Formula, Space group, Case, Method, Remark, Result
Ru₂NbScSi₂, Pmn2₁, -, GGA-PBE, -, energy of formation -0.77 eV per atom
Sc₂Ge₂Te₅, P3̄m1, "neutral vacant scandium site, 36-atom cell, from the pure elements", vdW-DF-cx, doubtful: it includes the strain energy of another functional's geometry, defect formation energy 4.34 eV
SnGa₄Ba(112̄0) slab, P3m1, 4.8 Å film, GGA-PBEsol, -, density of states within about 0.2 eV of the Fermi level 0.347 states/eV per atom
ZrHfSrBaO₆, Pmmm, -, GGA-PBE, -, volume 14.7 Å³ per atom
inverse Heusler Mn2RuSi, F-43m, "(110) surface, 4.0 Å film", r²SCAN, -, net moment 2.00 μB per atom
AlInP₂, Pmc2₁, -, GGA-PBEsol, -, volume 22.7 Å³ per atom
Ge₇C, P3m1, "germanium-site indium (site 5 of 7), 1 in 28", GGA-PBEsol, -, substitution energy 0.97 eV
TaWS2Se2, P3m1, "neutral S vacancy (next to 3 W), 24-atom cell, from the pure elements", SevenNet-l3i5 (machine-learned potential), doubtful: it includes the strain energy of another functional's geometry, defect formation energy 2.88 eV